First-principles data

Calculations on ScZnInO₄ (R3m, No. 160) (under +4.5% shear between [0001] and [11̄00]) with PBE yield an electron effective mass of 0.26 electron masses.
Calculations on SrTaSbO₆ (F4̄3m, No. 216) with LDA+U yield an electron effective mass of 0.38 electron masses.
With PBEsol, we obtain for ordered Cd₀.₂Mg₀.₈S (R3m, No. 160) an electron effective mass of 0.24 electron masses.
With PBE+D3(BJ), we obtain for Ag₂HgGeS₄ (I4̄, No. 82) an electron effective mass of 0.07 electron masses.
With PW91, we obtain for ordered Mg₀.₅Cd₀.₅Te₀.₇₅Se₀.₂₅ (C2, No. 5) an electron effective mass of 0.13 electron masses.
With PBEsol, we obtain for In₂AlN₃ (Imm2, No. 44) an electron effective mass of 0.09 electron masses.
With PBEsol, we obtain for K₄CdP₂ (R3̄m, No. 166) (uniaxial strain ∥ [112̄0]: -0.8%) an electron effective mass of 0.27 electron masses.
Calculations on wurtzite ZnSe (P6₃mc, No. 186) with PBE yield an electron effective mass of 0.09 electron masses. In experiments on ZnSe (cubic, F-43m), the electron mass is 0.17 m_e.
Calculations on KLa₂TaO₆ (P2₁/c, No. 14) with PBEsol yield an electron effective mass of 0.93 electron masses.
With PBE, we obtain for ScLuO3 (P-3m1) an electron effective mass of 1.20 electron masses.
Calculations on MgSiO₃ (C2/m, No. 12) with RPBE yield an electron effective mass of 0.45 electron masses.
With PBE+D3(BJ), we obtain for BiSbSe₄ (Cmcm, No. 63) (remark: doubtful: the gap is so narrow that the bands may be inverted) an electron effective mass of 1.01 electron masses.
With PBE+rVV10L, we obtain for KNaMgF₄ (I4mm, No. 107) (-3.6% equibiaxial strain in (001)) an electron effective mass of 0.58 electron masses.
Calculations on Pb₄GeSe₃Te₂ (Cm, No. 8) with PW91 yield an electron effective mass of 0.18 electron masses.
With PBEsol, we obtain for orthorhombic CrVO₄ (Cmcm, No. 63) (+0.8% equibiaxial strain in (010)) (remark: not the ground state) an electron effective mass of 0.97 electron masses.
Calculations on PbZnS₂ (P6̄m2, No. 187) with LDA yield an electron effective mass of 0.56 electron masses.
With PBEsol, we obtain for ordered CeCd₀.₅Hg₀.₅O₃ (R32, No. 155) (+2.4% equibiaxial strain in (112̄0)) an electron effective mass of 2.78 electron masses.
With PBE, we obtain for ScGa₂BP₄ (Pm, No. 6) (remark: doubtful) an electron effective mass of 0.48 electron masses.
Calculations on InYAl₄N₆ (Cm, No. 8) with LDA yield an electron effective mass of 0.27 electron masses.
With PBE, we obtain for CdCO₃ (Pnma, No. 62) an electron effective mass of 0.57 electron masses.
Calculations on CaZrO₃ (P4mm, No. 99) with mBJ yield an electron effective mass of 0.83 electron masses.
With r2SCAN, we obtain for SiO₂ (P6₄22, No. 181) (uniaxial ε_[11̄00] = +4.5%, ε⊥ = 0) an electron effective mass of 0.52 electron masses. In experiments on SiO2 (amorphous), the electron mass is 0.5 m_e (film, tunnelling effective mass, thermally grown thin oxide, Fowler-Nordheim tunnelling).
Calculations on AuBiSSe (R3m) (at 3 GPa) with vdW-DF-cx yield an electron effective mass of 0.23 electron masses.
With PBEsol, we obtain for CdZn4S5 (R3m) an electron effective mass of 0.16 electron masses.
Calculations on Ba₂TiSnO₆ (Pmm2, No. 25) (+1% (010) biaxial strain, out-of-plane dimension fixed) with PBE yield an electron effective mass of 0.36 electron masses.
With r2SCAN, we obtain for ZrGeSi₂O₈ (P3, No. 143) (under an applied pressure of 4 GPa) an electron effective mass of 0.60 electron masses.
Calculations on Pb4S3Se (I4/mmm) with PBE (remark: doubtful: the gap is so narrow that the bands may be inverted) yield an electron effective mass of 0.15 electron masses.
With PBE, we obtain for an isolated sheet of GeSe (ε_biax = +0.8% in plane) an electron effective mass of 0.20 electron masses.
Calculations on ZrSn₃S₄Se₄ (P3m1, No. 156) (+1.2% equibiaxial strain in (0001)) with optB86b-vdW (remark: doubtful: the gap is so narrow that the bands may be inverted) yield an electron effective mass of 0.48 electron masses.
Calculations on ordered Mg₀.₅Zn₀.₅Te (P3m1, No. 156) (-2.4% equibiaxial strain in (0001)) with PBEsol yield an electron effective mass of 0.12 electron masses.
With PBEsol, we obtain for ordered Zr₀.₅Ti₀.₅O₂ (P2₁/m, No. 11) an electron effective mass of 1.25 electron masses.
With PBE, we obtain for PbSi₇C₈ (P3m1, No. 156) (remark: doubtful: the gap is so narrow that the bands may be inverted) an electron effective mass of 0.39 electron masses.